Simulation summary

Within r2SCAN+rVV10 with HSE06 band edges, Cr substituting for Mo in 3R-molybdenum sulfide selenide (in the growth environment that most promotes this defect) is found to have an energy of formation for net charge 0 with the electron chemical potential at the VBM of 0.92 eV, an energy of formation for net charge -1 with the electron chemical potential at the VBM of 1.73 eV, an energy of formation for net charge -2 with the electron chemical potential at the VBM of 3.03 eV and an energy of formation for net charge -3 with the electron chemical potential at the VBM of 4.80 eV.
C substituting for As in zinc-blende aluminum arsenide (in the growth environment that most promotes this defect) was studied in r2SCAN with HSE06 band edges, where its energy of formation for net charge 0 with the electron chemical potential at the VBM equals 2.09 eV and its energy of formation for net charge -1 with the electron chemical potential at the VBM equals 2.19 eV.